zinc-blende carborundum, B-for-Si substitution, total magnetic moment 1 μB for q = 0 and 0 μB for q = -1 / HISS + one-dimensional multiphonon theory with HSE06 coupling (remark: the carrier changes its orbital on the way; such values missed their lab check badly, and real capture can be far faster) / direct multiphonon electron capture cross-section at 300 K, charge state 0: 6.7e-17 cm²